Computed values

(001)-oriented monoclinic Zn2Mg5O7 surface [#12], 13.2 Å film / GGA-PBE (remark: doubtful: it includes the strain energy of another functional's geometry) / surface energy: 1.31 J m-2
(100)-oriented D022 Pd3Ta surface [#139], 7.9 Å film / PET-MAD-S 1.6 (machine-learned potential) / surface energy: 2.18 J m-2
LaNi2SiGe [I4mm], (110) surface, 6.2 Å film / GGA-PBEsol / surface energy: 1.55 J m-2
(11-20)-oriented trigonal GeSiCSn surface [#156], 5.6 Å film / PET-OMat-S (machine-learned potential) / surface energy: 0.88 J m-2
(100)-oriented orthorhombic Al2InP3 surface [#44], 5.9 Å film / r2SCAN meta-GGA / surface energy: 0.98 J m-2
(11-20)-oriented trigonal NbVCN surface [#156], 5.8 Å film / GGA-PBE / surface energy: 2.53 J m-2
(100)-oriented tetragonal ScLaTe surface [#129], 8.9 Å film / r2SCAN meta-GGA / surface energy: 0.87 J m-2
CrB-type YGe [Cmcm], (010) surface, 21.5 Å film / PW91 (remark: doubtful: it includes the strain energy of another functional's geometry) / surface energy: 0.95 J m-2
(010)-oriented orthorhombic NiPtSi2 surface [#26], 5.8 Å film / GGA-PBE (remark: doubtful: it includes the strain energy of another functional's geometry) / surface energy: 1.93 J m-2
Ru2Si [Pnma], (001) surface, 14.8 Å film / GGA-PBEsol / surface energy: 2.70 J m-2
Pt2Ga3 [P-3m1], (0001) surface, 10.5 Å film / r2SCAN meta-GGA / surface energy: 1.20 J m-2
(110)-oriented B1 lanthanum monoarsenide surface, 19.7 Å film / GGA-PBE / surface energy: 1.09 J m-2